Formula & Symmetry & Method & Energy of mixing from Cs2SeS2 and Cs2SeTe2 in the Cmc21 structure [meV/atom] \\
\hline
Cs₄Se₂Te₃S & P1 & r2SCAN & 12.11 \\